Simulation summary

Task: estimate the r2SCAN result for Nb4RhPt3 (space group C2/m).
Answer: bare intraband plasma frequency ħω_p 6.55 eV, smallest principal Drude plasma energy ħω_p 6.07 eV, lowest plasmon excitation energy 13.35 eV, plasmonic figure of merit −ε′/ε″ at 633 nm 0.18, solar absorptance of an opaque sample 35 % and visible light transmission (VLT) through a 10 nm film 14 %

Task: estimate the r2SCAN result for rhombohedral Cu6Zn8Ge (copper zinc germanide) (space group R-3, rhombohedral).
Answer: Cu 3d electron count per atom (filled states) 9.8, normalized first moment of the occupied Cu 3d projected density of states about E_F -3.52 eV, Zn 3d electron count per atom (filled states) 10, normalized first moment of the occupied Zn 3d projected density of states about E_F -7.41 eV, Ge 4s electron count per atom (filled states) 1.7 and normalized first moment of the occupied Ge 4s projected density of states about E_F -8.96 eV

Task: estimate the r2SCAN result for hexagonal In3AgPdIrY3 (space group P-6, hexagonal).
Answer: average Bader volume per Y atom 15.8 Å^3, average Bader volume per Ir atom 29.0 Å^3, average Bader volume per Pd atom 26.9 Å^3, average Bader volume per Ag atom 22.7 Å^3 and average Bader volume per In atom 24.1 Å^3

Q: What does r2SCAN give for rhombohedral ordered AgIn0.5Ga1.5 (space group R-3m, rhombohedral)?
A: The V_zz at the In nucleus is -8.48 ×10²¹ V/m², the asymmetry parameter η of the In EFG tensor is 0.00, the absolute value of the nuclear quadrupole coupling constant of indium is 158 MHz, the highest-frequency In NQR line is 26.4 MHz, the V_zz at the Ga nucleus is -4.63 ×10²¹ V/m² and the asymmetry parameter η of the Ga EFG tensor is 0.21.

Task: estimate the r2SCAN result for Y2ScIr4Ga3 (space group P-4m2).
Answer: average partial charge on yttrium by Bader partitioning 1.84 e, average partial charge on scandium by Bader partitioning 1.54 e, average partial charge on iridium by Bader partitioning -1.51 e and average partial charge on gallium by Bader partitioning 0.27 e

Q: What does r2SCAN give for Sr2AlSi (space group P21/m)?
A: The closest Al–Si contact distance is 2.58 Å and the closest Sr–Si contact distance is 3.32 Å.

Q: What does r²SCAN+rVV10 give for FrBr4 (space group P21/c)?
A: The E_form is -0.86 eV/atom.

Q: What does r2SCAN give for orthorhombic La-Ir-Zn compound La2IrZn5 (space group Cmcm, orthorhombic)?
A: The average partial charge on lanthanum by Bader partitioning is 1.47 e, the average partial charge on iridium by Bader partitioning is -1.57 e and the average partial charge on zinc by Bader partitioning is -0.27 e.